Simulation summary

Within PBEsol, the (11-20) surface of MgScAu2Si2 (space group P-6m2) (6.3 Å film) is found to have a D(E) averaged from about 0.2 eV below to about 0.2 eV above EF of 0.297 states/eV per atom.

Within optB86b-vdW, the PdNi2Al3(101) surface (space group P4/mmm) (t_film = 13.8 Å) is found to have a D(E) averaged from about 0.2 eV below to about 0.2 eV above EF of 0.454 states/eV per atom.